Computed values

| Formula | System | Method | Remark | Result |
|---|---|---|---|---|
| amorphous InGaZnO4 of low density (4.75 g/cm³) | Zn atom (bonded to 4 O at 1.88 to 2.18 Å), defect-free, quenched sample 8 | DFT (r2SCAN) | such values missed their lab check; a learned potential made the glass | ⁶⁷Zn quadrupole coupling C_Q (eQV_zz/h) 43.7 MHz; EFG asymmetry parameter η 0.51 |
| *H2O → *OH + *H on the Al/Ni-terminated NiAl(110) facet | - | r2SCAN+rVV10//rev-vdW-DF2 | not checked against measurements | reaction energy with each species adsorbed separately -0.61 eV |
| tetragonal MgF2 | Cl(i) center | r2SCAN with HSE06 band edges | a lower state may be missing; the host's gap may be too narrow | (+/-) CTL above the VBM 3.27 eV; (+/-) CTL below the CBM 6.20 eV |
| reaction Al(dmap)(CH3)* → Al(dmap)* + CH3* on Al-terminated θ-CuAl2(001) | dmap: 1-dimethylamino-2-propoxide | optB88-vdW//rev-vdW-DF2 | this method puts whole depositions too far uphill | reaction energy with each species adsorbed separately 0.32 eV |
| tetragonal (P42/nmc) HfO2 with Si on 3.12% of the cation sites and uncompensated vacancies on 1.56% of the O sites | stress-free, one quasi-random Hf31SiO63 cell | hybrid DFT (HSE06) | not checked against measurements; the tetragonal cell is distorted, and is tetragonal only on average; the cell is held, and may deform if free | ε∞ (mean) 4.51 |
| AlO* → Al* + O* on Mo(321) | - | RPBE//rev-vdW-DF2 | this method puts whole depositions too far uphill | reaction energy with each species adsorbed separately 0.18 eV |
| bare Si(100), with buckled dimers (p(2×2)) | intact adsorbed thiophene, coverage 0.85 per nm² | r2SCAN on r2SCAN+rVV10 geometries | - | ΔE_vac relative to the adsorbate-free surface -0.44 eV |
| GaAs | C(Ga) center, charge -1, no free-carrier scattering, 1e20 defects/cm³ | HSE06 (partly with r2SCAN force constants) + T-matrix and Boltzmann transport | the same calculation in r2SCAN missed its lab check on dopants that give free carriers; the defect's scattering is probably a little low; from a small supercell, whose images affect the defect strongly; the force constants are rough | relative decrease in lattice thermal conductivity κL at 300 K 51 %; Δ(1/κ) at 300 K 22 m K/kW |